Calculated properties

r2SCAN on RPBE geometries gives the 1/2⟨111⟩ dislocation of edge character in iron (Fe) (Im-3m, no. 229) (Burgers vector b = 1/2⟨111⟩, line direction ξ = ⟨112⟩, glide on (110), dipole supercell, d_core–core = 22 Å) (remark: not checked against measurements) a line energy (core and elastic parts) of 1.003 eV/Å.
PBEsol on rescaled r2SCAN geometries gives a suspended (11-20)-oriented film, 0.44 nm in thickness, of tungsten carbide (WC) (P-6m2, no. 187) (3 monolayers, 300 K, transport along [1-100]) (remark: not checked against measurements; functionals differ widely on its moments) a ballistic conductance per width of 3.93 G₀/nm, a ballistic conductance per cross-sectional area of 0.699 ×10¹⁵ S/m², a ratio to the bulk's ballistic conductance per area of 2.31 and a ratio to the bulk's conductivity (at the same constant relaxation time) of 1.44.